TiCrCo₂ (No. 123), neutral Ti on the Co site (Ti_Co), 32-atom cell by GGA-PBEsol (remark: doubtful) -> density of states within about 0.4 eV of the Fermi energy 0.841 states/eV per atom, spin polarisation near the Fermi level 37.27 %, total magnetic moment per cell 27.35 Bohr magnetons, highest spin moment of any atom 2.086 Bohr magnetons
AgZn₂BO₄ (No. 121), (100) surface plane, 4.7 Å film by HSE03 -> valence band maximum below the vacuum level 7.0 eV
ScPdNi₂ (No. 123) by r²SCAN (remark: doubtful: the average over energy may be far from the value at the Fermi level itself, and can even change the other way) -> spin polarisation near the Fermi level -58.91 %
In₇AlAs₈ (No. 119) by WC -> calculated HOMO-LUMO gap 0.000 eV
Re2STe3 (P-1), sheet, 1 layer by PET-OMAD-S+D3(BJ) (machine-learned potential) -> formation energy from the elements 0.0 eV/atom
SrCaHfBiO₆ (No. 8) by optPBE-vdW (remark: doubtful: it includes the strain energy of another functional's geometry) -> formation energy from the elements -2.8 eV/atom
YAg₂Al₂ (No. 129) by HSE06 -> calculated bandgap energy 0.0 eV
LiCd3Ti4Al4Ga4 (Fmm2) by HSE06 -> formation energy from the elements -0.3 eV/atom
GaAl₅P₂As₄ (No. 156), neutral Ga on the Al site (Ga_Al) (site 4 of 5), 48-atom cell, from the pure elements by r²SCAN -> ΔEf 0.4 eV
Sr₂Pt₃Sn (No. 166), substitutional Ba on the Sr site (Ba_Sr), 1 in 8 by LDA (remark: doubtful: it includes the strain energy of another functional's geometry) -> substitution energy E_sub 0.5 eV
Pb₄SSe₃ (No. 65), substitutional Te on the Se site (Te_Se) (site 1 of 2), 1 in 12 by optB88-vdW (remark: doubtful: it includes the strain energy of another functional's geometry) -> substitution energy E_sub 0.5 eV
Ba₄In₂O (No. 11), neutral O vacancy (V_O), 28-atom cell by HISS -> density of states within about 0.4 eV of the Fermi energy 0.664 states/eV per atom
TlO₃Br (No. 160) by HSE06 -> volume per atom 19 Å^3/atom
B11 TiAg, substitutional Cu on the Ag site (Cu_Ag), 1 in 16 by r²SCAN -> density of states within about 0.4 eV of the Fermi energy 0.513 states/eV per atom
In₇Al (No. 225), neutral In vacancy (V_In) (next to 12 In), 32-atom cell, Al-rich by r²SCAN+SOC (remark: doubtful) -> ΔEf -0.1 eV
In₂Ga₂AlN₅ (No. 5) by PET-OMat-S (machine-learned potential) -> formation energy from the elements -0.5 eV/atom
V₄GaC₃ (No. 194), substitutional S on the C site (S_C) (site 1 of 2), 5.56% S by GGA-PBEsol -> density of states within about 0.4 eV of the Fermi energy 0.459 states/eV per atom
TiPtS3Se (Cm), neutral S vacancy (site 1 of 3), 36-atom cell, from the pure elements by PET-MAD-S 1.6 (machine-learned potential) (remark: doubtful: it includes the strain energy of another functional's geometry) -> ΔEf 1.3 eV
Cu₃FeSe₄ (No. 215) by HSE06 -> highest spin moment of any atom 3.457 Bohr magnetons
Mg₅RhAg (No. 123), substitutional Pd on the Rh site (Pd_Rh), 1 in 4 by r²SCAN -> substitution energy E_sub -0.2 eV
LaIr₂Ge₂ (No. 129), (100) surface plane, 8.5 Å film by MACE-MPA-0 (machine-learned potential) -> surface energy per unit area 1.2 J/m^2
Ti₂ZnSn (No. 123), neutral Ti vacancy (V_Ti), 32-atom cell, from the pure elements by PET-MAD-S 1.6 (machine-learned potential) -> ΔEf 1.5 eV
GdPdSn (No. 189) by HSE06 -> formation energy from the elements -1.1 eV/atom
Zr4Nb2C3N3 (C2/m) by r²SCAN -> density of states within about 0.4 eV of the Fermi energy 0.249 states/eV per atom